DFT results

1. InSb3Se2Te4 (space group Cm): DFT (LDA) (remark: doubtful: it includes the strain energy of another functional's geometry) formation energy -0.20 eV per atom
2. Ge2HfZrO6 (space group P4/mmm): LAK (remark: doubtful: it includes the strain energy of another functional's geometry) formation energy -2.31 eV per atom